W$_4$Si$_3$ (space group I4/mcm, no. 140) by r2SCAN meta-GGA → total magnetic moment per atom 0.00 μB per atom
Pu2C3-type Th$_2$C$_3$ by r2SCAN meta-GGA → total magnetic moment per atom 0.00 μB per atom
Nb3Ni (space group Pm-3n), (211) surface, no spin by r2SCAN meta-GGA → workfunction 3.89 eV
CsFeTe$_2$ (space group I$\bar{4}$m2, no. 119) by r2SCAN+rVV10 → formation energy -0.59 eV per atom
FeNi$_3$Si$_2$ (space group Pmc2$_1$, no. 26), double counting: fixed, bands: r2scan, kelvin: 600 by r2SCAN+DMFT at 600 K with a fixed double counting, paramagnetic → paramagnetic DMFT band gap 0.0 eV, largest PM-state long-lived site magnetic moment along one axis calculated with DMFT 0.61 μB, maximum DMFT instantaneous local moment √⟨m_z²⟩ 1.78 μB
V$_7$Mn$_8$Ge (space group Pm$\bar{3}$m, no. 221) by r2SCAN meta-GGA → bulk modulus K 95 GPa
In2Ge2Te (space group I41/amd), (116) surface by r2SCAN+rVV10 → E$_{surf}$ 0.67 J m⁻²
Th2SbON (space group I-4m2) by HSE06 hybrid DFT → theoretical band gap E$_g$ 0.99 eV
Ag2Ge2RuS5 (space group Cc) by r2SCAN+rVV10 → theoretical band gap E$_g$ 0.00 eV
Co$_3$Si$_5$ (space group I4/m, no. 87), (211) facet by r2SCAN meta-GGA → workfunction 4.86 eV
KBi$_2$VO$_6$ (space group Cc, no. 9) by r2SCAN+rVV10 → bulk modulus K 50 GPa
MnAlZrO$_5$ (space group P$\bar{1}$, no. 2) by r2SCAN+U → formation energy -3.10 eV per atom
ZnWO$_3$ (space group Fddd, no. 70) by r2SCAN+U → site magnetic moment (max.) 0.63 μB, saturation magnetisation μ_0M_s 0.00 T
Ba$_3$Mn$_3$O$_7$ (space group C2/c, no. 15) by r2SCAN meta-GGA → total magnetic moment per atom 0.00 μB per atom
YCo(BO$_3$)$_2$ (space group P2/c, no. 13) by r2SCAN+U → site magnetic moment (max.) 2.98 μB, saturation magnetisation μ_0M_s 0.00 T, min(E$_{non}$-FM) − E$_{FM}$ -27 meV per magnetic atom
ZrTi$_2$Mn$_3$ (space group R3m, no. 160), (10$\bar{1}$1) facet by r2SCAN meta-GGA → E$_{surf}$ 1.89 J m⁻²
K7Ti8Te16 (space group R-3m), (11-20) surface by r2SCAN+rVV10 → E$_{surf}$ 0.40 J m⁻²
TlFeTe2 (space group Fdd2) by r2SCAN+rVV10 → mean atomic volume 32.6 Å³/atom
MoGeBi (space group C2/m, no. 12) by r2SCAN+rVV10 → total magnetic moment per atom 0.00 μB per atom
Li$_2$AcV$_2$O$_6$ (space group P4/mmm, no. 123), double counting: following, bands: pbesol, kelvin: 600 by PBEsol+DMFT at 600 K, paramagnetic → paramagnetic DMFT band gap 0.0 eV, DMFT quasiparticle mass enhancement m*/m$_b$ 2.54, coefficient of the T-linear electronic heat capacity per formula unit in DMFT 31.7 mJ/(mol K²), largest PM-state long-lived site magnetic moment along one axis calculated with DMFT 0.99 μB, maximum DMFT instantaneous local moment √⟨m_z²⟩ 1.77 μB
Cr$_3$W$_2$O$_{15}$ (space group I$\bar{4}$, no. 82) by r2SCAN meta-GGA → mean atomic volume 18.2 Å³/atom
Ti$_2$(CN$_2$)N$_2$ (space group P$\bar{3}$m1, no. 164) by PET-MAD, harmonic, on a structure that the potential relaxed and DFT didn't → lowest zone-center optical phonon frequency (MLIP, imaginary shown as negative) 165 cm^-1, highest Γ-point phonon frequency without LO-TO splitting (machine-learning potential) 2047 cm^-1, lowest vibrational wavenumber among modes that double the unit cell (machine-learned force field, negative when imaginary) 35 cm^-1, largest imaginary phonon frequency from a machine-learning potential (given as negative, 0 if none) 0 cm^-1, upper limit of the phonon spectrum predicted by an ML potential 2171 cm^-1, average vibrational frequency calculated with a machine-learned force field 521 cm^-1
TiC$_6$ (space group R$\bar{3}$m, no. 166) by r2SCAN meta-GGA → modulus of elasticity in shear 166 GPa, Young's modulus (Y) 403 GPa
LiBaSr2Sc2GaAs2O5 (space group I-4m2) by HSE06 hybrid DFT → theoretical min. direct gap 1.78 eV